Simulation summary

compound	space group	case	method	remark	result
gas-phase dissociative electron attachment e⁻ + SnCl3(NEt2) → SnCl3 + NEt2⁻	-	-	r²SCAN-D4//ωB97X-D3(BJ)	not checked against measurements	thermochemical threshold energy at 0 K 1.61 eV
dimer-reconstructed Si(100)-(2×1) surface with each dimer atom capped by one H	-	etch step (*Si)SiH3 + H(g) → *Si• + SiH4(g) (H• breaking the last Si-Si back bond; once the site has reacted with 2 H2), cell area 1.18 nm²	r²SCAN+rVV10	-	zero-point correction to the reaction energy (from the separated reactants to the separated products) 0.14 eV
first-order saddle point along the gas-phase abstraction path from SiH2(CH3)2 + OH to SiH(CH3)2 + H2O	-	reaction path with 2S+1 = 2	ωB97X-D3(BJ)	-	magnitude of the imaginary frequency 122 cm-1; total Hirshfeld charge on the first reactant's atoms -0.02 e; net spin population on the first reactant's atoms 0.02
pair of neutral O and Mn atoms in vacuum	-	most stable electronic state found within the spin-unrestricted approach	scalar-relativistic r²SCAN	-	net number of unpaired spins (0.4 Å apart) 3; net number of unpaired spins (0.45 Å apart) 1; net number of unpaired spins (0.5 Å apart) 1; net number of unpaired spins (0.6 Å apart) 1; net number of unpaired spins (0.7 Å apart) 1; net number of unpaired spins (0.8 Å apart) 1
clean m-HfO2(-111) surface with an adsorbed In_4 cluster	-	lowest-energy structure found, unreacted with the surface	HSE06+D3(BJ)//r²SCAN+rVV10	the same calculation in r2SCAN+rVV10 missed its lab check	binding energy per atom against isolated adatoms (positive if bound) 0.56 eV; binding energy per atom against free atoms (positive if bound) 2.00 eV; energy to split into adsorbed clusters of 2 and 2 atoms 1.10 eV
alpha-aluminum oxide	R-3c, #167	H_i-H_i pair, -1 charge state, S = 1/2, symmetry close to C1	DD-PBE0 on HSE06 geometries	this charge is never the stable one	net spin on all the Al atoms 0.01 electrons; net spin on all the H atoms 0.67 electrons; net spin on all the O atoms 0.32 electrons
reaction Co(tmeda)Cl* → CoCl* + tmeda* on Co/Si-terminated CoSi(100)	-	tmeda: tetramethylethylenediamine	r²SCAN+rVV10//rev-vdW-DF2	this method puts whole depositions too far uphill; the energy of spin polarization is rev-vdW-DF2's; the slab's lower magnetic state isn't used	reaction energy (each species adsorbed separately) 0.17 eV
N dangling bond (backed by two Si) with Se in place of the N near the interface of SiO2 on Si3N4	-	6.0 Å deep in a-Si3N4, measured from interface 2	HSE06	one site in one model; this method missed its lab check	isotropic Se-77 hyperfine coupling of the atom with the most spin (charge state +1) 670.6 MHz